DFT results

Compound & Space group & System & Functional & Electron work function [eV] \\
\hline
WSe(11-20) & P63/m, No. 176 & - & r2SCAN & 5.44 \\
Ti2SiC(10-12) & P63/mmc, No. 194 & - & r2SCAN & 3.33 \\
Zr2W3Os(11-23) & R-3m, No. 166 & - & r2SCAN & 3.98 \\
Ho5Pt4(0 0 1) & Pnma, No. 62 & - & r2SCAN & 3.00 \\
La3CAs(1 0 2) & Pnma, No. 62 & - & r2SCAN & 2.81 \\
NbMn & Pm-3m & (210) surface, no spin & r2SCAN & 4.02 \\
VGaAl2(1 1 0) & I4/mmm, No. 139 & - & r²SCAN+rVV10 & 4.07 \\
Na14Li & P42/mnm & (101) surface & r2SCAN & 2.69 \\
Ru2TiSb & I4/mmm & (213) surface & r2SCAN & 3.88 \\
CrB-type HfNi(1 1 1) & - & spin-restricted & r2SCAN & 4.06 \\
Y2Bi2O(2 0 -1) & C2/m, No. 12 & - & r²SCAN+rVV10 & 4.88 \\
Ba3Bi2O(1 5 0) & Cmcm, No. 63 & - & r²SCAN+rVV10 & 2.98 \\
ordered NbPtIn0.75Ga0.25(1 1 0) & P-43m, No. 215 & - & PBEsol & 4.31 \\
ErPt5Ga2(1 1 4) & I4/mmm, No. 139 & - & r2SCAN & 4.75 \\
RhPd4Ga2Ge & Pbam & (100) surface & r²SCAN+rVV10 & 4.61 \\
V6Mo5Ru(1 1 2) & Immm, No. 71 & - & r2SCAN & 4.12 \\
Hf3GaN(0 1 1) & Cmcm, No. 63 & - & r2SCAN & 3.75 \\
ZnTi3N2(10-10) & P63/mmc, No. 194 & - & r2SCAN & 3.34 \\
Mg2Zr(0001) & P-3m1, No. 164 & - & PBEsol & 3.96 \\
LaPa3N4 & P4/nmm & (001) surface & r2SCAN & 2.98 \\
Y2RuAl(3 1 0) & Fm-3m, No. 225 & - & r2SCAN & 3.51 \\
Mo3Ni20B6 & C2/m & (20-3) surface, no spin & r2SCAN & 4.87 \\
SrSn5As4(0 0 1) & P2/m, No. 10 & - & r2SCAN & 4.03 \\
Cu6Au3Si(2 2 -3) & C2/m, No. 12 & - & r2SCAN & 4.96 \\
Hf9C8O2(0001) & R-3m, No. 166 & - & r²SCAN+rVV10 & 5.24 \\
Nd2Ni2In(1 1 2) & Immm, No. 71 & spin-restricted & r2SCAN & 3.36 \\
Co3BeAl2 & P4/mmm & (103) surface, no spin & r2SCAN & 4.93 \\
Mo2GeC(10-10) & P63/mmc, No. 194 & - & r2SCAN & 4.17 \\
Ti3Al(1 1 2) & I4/mmm, No. 139 & - & r2SCAN & 4.34 \\
Mn3Co2As5(01-18) & R-3m, No. 166 & - & r2SCAN & 4.67 \\
Fe2Al3Si3 & P21/c & (100) surface, no spin & r2SCAN & 4.35 \\
Zr6GeSb(3 1 0) & P-4, No. 81 & - & r2SCAN & 3.54 \\